Simulation summary

Crystal  Symmetry  Case  Functional  Result
Ca3Fe3N5(1 0 0)  P-1  N-terminated, with Ca beneath  r²SCAN  Fe magnetic moment (topmost sites, within atomic spheres) 2.07 μB
Co3Al2B2  Cmmm  (110) surface, ending in Al over B  r²SCAN  Co magnetic moment (topmost sites, within atomic spheres) 1.08 μB
V4MoSb4(1 0 0)  I4/m  Sb-terminated, with V beneath  r²SCAN  V magnetic moment (topmost sites, within atomic spheres) 1.65 μB; Mo magnetic moment (topmost sites, within atomic spheres) 0.63 μB
MnFeSi2  P21  (100) surface, ending in Mn over Si  r²SCAN  Mn magnetic moment (topmost sites, within atomic spheres) 3.22 μB; Fe magnetic moment (topmost sites, within atomic spheres) 1.81 μB